Simulation summary

cubic Au2NiAg (space group F-43m, cubic)
functional: GGA-PBE
remark: doubtful
mean density of states in a window of roughly ±0.2 eV centred on EF: 0.522 states/eV per atom

monoclinic LaYTa2O8 (space group C2, monoclinic), +0.75% biaxial strain in the (001) plane
functional: GGA-PBE
average volume per atom: 13.4 Å3/atom

Ba2Mn2CoF10 (space group C2/m)
functional: PBE+U
a: 19.23 Å
unit-cell parameter b: 6.316 Å
lattice parameter c: 7.885 Å
conventional unit-cell parameter β: 111.2 °

Ba2TiNbO6 (space group P4/mmm)
functional: SevenNet-0 (machine-learned potential)
elastic constant C44: 82.00 GPa